First-principles data

Within r2SCAN meta-GGA, a Hf_Ge center in diamond-cubic germanium in Fd-3m (neutral, Hf relaxed off-center, resembling a vacancy-interstitial pair) (remark: rough, as its electronic state depends on the k-points) is found to have a distance r(Hf–Ge) to the 10th nearest Ge (counting atoms neighbouring Hf or its site before relaxation) of 4.26 Å and a Hf–Ge stretching force constant for the 10th nearest Ge among the neighbors of Hf and of its initial site of 0.3 eV/Å².